Ir2PdNiGe4 (Pm)
functional: MACE-MPA-0 (machine-learned potential)
average volume per atom: 15.5 Å3/atom

W4Nb (R-3m)
functional: MACE-MPA-0 (machine-learned potential)
bulk modulus B: 343 GPa

Co2Ge (010) (Pnma), d_slab = 5.7 Å
functional: DFT-PBEsol
DOS within ~0.2 eV of E_F: 1.244 states/eV per atom
degree of spin polarisation around E_F: -53.98 %
highest spin magnetic moment among all atomic sites: 1.300 μ_B

GaLaMg (P-62m)
functional: WC
theoretical electronic band gap: 0.00 eV

ZrHfCN (P3m1), substitutional molybdenum impurity at the hafnium site (Mo_Hf), sublattice concentration 1/9
functional: revTPSS
DOS within ~0.4 eV of E_F: 0.314 states/eV per atom

CdPbSSe (11-20) (R3m), d_slab = 6.1 Å
functional: HSE03
theoretical smallest direct gap: 2.646 eV

Cd3SeTe2 (Cm), substitutional bismuth impurity at the selenium site (Bi_Se), sublattice concentration 1/5
functional: DFT-HSE06
theoretical largest eigenvalue gap in the neighborhood of the Fermi level: 0.416 eV
theoretical energy gap between occupied and unoccupied states: 0.248 eV
highest spin magnetic moment among all atomic sites: 0.250 μ_B

Ti2PbBiO6 (R3), sheet, 1 layer
functional: rVV10
work function Φ: 2.38 eV

LaPtGe (I41md), (110) surface, 7.5 Å film
functional: DFT-PBE
work function Φ: 3.48 eV

Li2GeO3 (Cmc21), (100) surface, 14.5 Å film
functional: LAK
remark: doubtful: it includes the strain energy of another functional's geometry
surface formation energy: 0.73 J m-2

FeMnNa4Cl8 (P2/m)
functional: MACE-MPA-0 (machine-learned potential)
enthalpy of formation: -1.52 eV atom⁻¹

Ta3Hf2C5 (010) (Immm), d_slab = 6.8 Å
functional: WC
DOS within ~0.2 eV of E_F: 0.201 states/eV per atom